Computed values

| Formula | Space group | Functional | Shortest Te–neighbor distance in the first coordination shell [angstrom] | Largest Te–ligand distance in the first coordination shell [angstrom] |
|---|---|---|---|---|
| W4SeTe7 | Cm | r²SCAN+rVV10 | 2.716 | 2.737 |
| Ni4TeS3 | Pm | r²SCAN+rVV10 | 2.444 | 2.597 |